According to ωB97M-V//r2SCAN+rVV10, the etch step (*O)Si(OH)3 + H2O(g) + H2O(g) → *OH + H2O(g) + Si(OH)4(g) (H2O breaking the last Si-O back bond, with a second H2O as the proton's relay; once the site has reacted with 1 H2O) on a-SiO2 surface, OH coverage 4.1 nm⁻² (four-coordinate silicon site, initial bond distances to oxygen 1.61, 1.62, 1.63 and 1.64 Å, 1.45 nm² cell) (remark: r2SCAN+rVV10 missed its lab check on barriers; a higher saddle may lie on the way; one patch of a glass that a learned potential made; one site of one small amorphous model; the surface is metastable, as it has a lower form) has an activation energy from the adsorbed state of 1.82 eV, a saddle-point energy relative to the separated reactants of 0.56 eV, an activation energy of the reverse reaction, measured from the adsorbed products of 1.55 eV and an overall activation energy with desorption included, taken as the largest climb from any state to a later one of 2.03 eV.